DFT results

According to LDA, AuSeCl (space group P-1) (remark: without LO-TO splitting) has a top zone-centre optical mode of 327 cm^-1. At the vdW-DF-cx level, Ti3Sn (space group Pm-3m) (-0.5% uniaxial strain along [111]) (remark: without LO-TO splitting) shows a top zone-centre optical mode of 248 cm^-1. At the PET-MAD-S 1.6 (machine-learned potential) level, SrPb4 (space group I4/mmm) (remark: without LO-TO splitting) shows a top zone-centre optical mode of 86 cm^-1. According to PET-MAD-S 1.6 (machine-learned potential), Ge6S5Se (space group C2/m) (remark: without LO-TO splitting) has a top zone-centre optical mode of 207 cm^-1.